According to r2SCAN, Sc$_{2}$NiGa in P4/mmm, tetragonal has an elastic constant (C11) of 150 GPa, an elastic constant (C12) of 65.9 GPa, an elastic constant (C13) of 84.8 GPa, an elastic constant (C33) of 122 GPa, an elastic constant (C44) of 61.8 GPa and an elastic constant (C66) of 64.3 GPa. According to r2SCAN+rVV10, SrSn5Se6 in C2/m has an elastic constant (C46) of 27.5 GPa. According to r2SCAN, Mg$_{3}$PtO$_{2}$(BO$_{3}$)$_{2}$ in C2/m, monoclinic has an elastic constant (C44) of 53.4 GPa, an elastic constant (C55) of 103 GPa, an elastic constant (C66) of 46.9 GPa, an elastic constant (C15) of -9.8 GPa, an elastic constant (C25) of -12.3 GPa and an elastic constant (C35) of 15.4 GPa. According to r2SCAN, Sb$_{2}$(PO$_{4}$)$_{3}$ in R$\bar{3}$, rhombohedral has an elastic constant (C15) of 1.2 GPa. At the r2SCAN level, PdPtZn in Cmmm, orthorhombic shows an elastic constant (C44) of 89.4 GPa, an elastic constant (C55) of 83.5 GPa and an elastic constant (C66) of 91.2 GPa. According to r2SCAN, PdTe$_{2}$ in Pa$\bar{3}$, cubic has an elastic constant (C11) of 105 GPa, an elastic constant (C12) of 61.2 GPa and an elastic constant (C44) of 25.6 GPa. According to r2SCAN, Hf$_{3}$Rh$_{4}$Ge$_{2}$Si$_{2}$ in Immm, orthorhombic has an elastic constant (C44) of 84.7 GPa, an elastic constant (C55) of 83.6 GPa and an elastic constant (C66) of 119 GPa. At the r2SCAN level, ScMgZnGa in F$\bar{4}$3m, cubic shows an elastic constant (C11) of 112 GPa, an elastic constant (C12) of 52.3 GPa and an elastic constant (C44) of 63.0 GPa. At the r2SCAN level, SrTi(PO4)2 in C2/m shows an elastic constant (C11) of 111 GPa, an elastic constant (C12) of 58.8 GPa, an elastic constant (C13) of 28.7 GPa, an elastic constant (C22) of 237 GPa, an elastic constant (C23) of 58.3 GPa and an elastic constant (C33) of 124 GPa. At the r2SCAN+U level, Ag$_{2}$Mn$_{3}$(P$_{2}$O$_{7}$)$_{2}$ in P$\bar{1}$, triclinic shows an elastic constant (C45) of -7.3 GPa, an elastic constant (C46) of 4.2 GPa and an elastic constant (C56) of 8.3 GPa. At the r2SCAN level, TiNiCuZn in F$\bar{4}$3m, cubic shows an elastic constant (C11) of 196 GPa, an elastic constant (C12) of 145 GPa and an elastic constant (C44) of 94.6 GPa. At the r2SCAN level, Ti$_{6}$ZnTe$_{2}$ in P$\bar{6}$2m, hexagonal shows an elastic constant (C11) of 205 GPa, an elastic constant (C12) of 104 GPa, an elastic constant (C13) of 72.6 GPa, an elastic constant (C33) of 178 GPa and an elastic constant (C44) of 56.1 GPa. According to r2SCAN+rVV10, C$_{22}$H$_{30}$O$_{4}$S$_{2}$Si$_{2}$ in P$\bar{1}$, triclinic has an elastic constant (C11) of 26.4 GPa, an elastic constant (C12) of 12.4 GPa, an elastic constant (C13) of 9.4 GPa, an elastic constant (C22) of 21.7 GPa, an elastic constant (C23) of 7.8 GPa and an elastic constant (C33) of 21.8 GPa. According to r2SCAN, Y$_{4}$As$_{2}$PSe in P2/m, monoclinic has an elastic constant (C44) of 72.4 GPa, an elastic constant (C55) of 72.8 GPa, an elastic constant (C66) of 59.2 GPa, an elastic constant (C15) of -20.5 GPa, an elastic constant (C25) of 19.4 GPa and an elastic constant (C35) of -0.5 GPa. According to r2SCAN, ZrCr$_{2}$ in I4$_{1}$/amd, tetragonal has an elastic constant (C11) of 172 GPa, an elastic constant (C12) of 29.9 GPa, an elastic constant (C13) of 44.7 GPa, an elastic constant (C33) of 159 GPa, an elastic constant (C44) of 38.3 GPa and an elastic constant (C66) of 49.6 GPa. At the r2SCAN level, ScIrGa in Pnma, orthorhombic shows an elastic constant (C44) of 55.5 GPa, an elastic constant (C55) of 31.8 GPa and an elastic constant (C66) of 18.9 GPa. At the r2SCAN+U+rVV10 level, ZnMn$_{3}$O$_{7}$ in R$\bar{3}$, rhombohedral shows an elastic constant (C11) of 343 GPa, an elastic constant (C12) of 90.9 GPa, an elastic constant (C13) of 61.3 GPa, an elastic constant (C33) of 118 GPa, an elastic constant (C44) of 15.8 GPa and an elastic constant (C14) of -2.3 GPa. At the r2SCAN level, Ta$_{4}$W$_{3}$Pd in Pmmm, orthorhombic shows an elastic constant (C11) of 381 GPa, an elastic constant (C12) of 184 GPa, an elastic constant (C13) of 190 GPa, an elastic constant (C22) of 365 GPa, an elastic constant (C23) of 181 GPa and an elastic constant (C33) of 372 GPa. At the r2SCAN level, TiNbRu$_{2}$ in Fm$\bar{3}$m, cubic shows an elastic constant (C11) of 341 GPa, an elastic constant (C12) of 190 GPa and an elastic constant (C44) of 85.5 GPa. At the r2SCAN level, Sc$_{8}$Ni$_{2}$Ir in C2/m, monoclinic shows an elastic constant (C11) of 133 GPa, an elastic constant (C12) of 59.8 GPa, an elastic constant (C13) of 64.0 GPa, an elastic constant (C22) of 140 GPa, an elastic constant (C23) of 59.8 GPa and an elastic constant (C33) of 140 GPa. At the r2SCAN+rVV10 level, AgInSnSe$_{4}$ in I$\bar{4}$, tetragonal shows an elastic constant (C11) of 43.8 GPa, an elastic constant (C12) of 24.5 GPa, an elastic constant (C13) of 28.3 GPa, an elastic constant (C33) of 46.8 GPa, an elastic constant (C44) of 22.3 GPa and an elastic constant (C66) of 22.2 GPa. At the r2SCAN level, Cs2Cu3SnF12 in R-3m shows an elastic constant (C11) of 78.5 GPa, an elastic constant (C12) of 30.0 GPa, an elastic constant (C13) of 22.1 GPa, an elastic constant (C33) of 56.0 GPa, an elastic constant (C44) of 14.8 GPa and an elastic constant (C14) of -1.4 GPa. According to r2SCAN, Sc2GeSi in P21/m has an elastic constant (C44) of 102 GPa, an elastic constant (C55) of 72.1 GPa, an elastic constant (C66) of 54.9 GPa, an elastic constant (C15) of -19.7 GPa, an elastic constant (C25) of 17.3 GPa and an elastic constant (C35) of -0.4 GPa. According to r2SCAN, ZrCo$_{3}$B$_{2}$ in P6/mmm, hexagonal has an elastic constant (C11) of 473 GPa, an elastic constant (C12) of 108 GPa, an elastic constant (C13) of 214 GPa, an elastic constant (C33) of 349 GPa and an elastic constant (C44) of 170 GPa.